triclinic Sc7Al8TaF48 (101) (P-1, #2) | r²SCAN | surface formation energy: 0.99 J/m2
orthorhombic TlPb2Se3 (001) (Immm, #71) | r2SCAN+rVV10 | surface formation energy: 0.46 J/m2
monoclinic BeGeAsP (010) (Cc, #9) | r2SCAN+rVV10 | surface formation energy: 1.15 J/m2
trigonal LaGaSn (01-11) (P3m1, #156) | r2SCAN+rVV10 | surface formation energy: 0.95 J/m2
cubic Nd3AlC (110) (Pm-3m, #221) | r²SCAN | surface formation energy: 1.01 J/m2
VCuAl2 (P4/mmm), (111) surface | r2SCAN+rVV10 | surface formation energy: 1.95 J/m2
orthorhombic Sr3LaMn2O8 (110) (Amm2, #38) | r²SCAN | surface formation energy: 1.11 J/m2
cubic Rb2LiFeF6 (110) (Fm-3m, #225) | r2SCAN+U | surface formation energy: 0.44 J/m2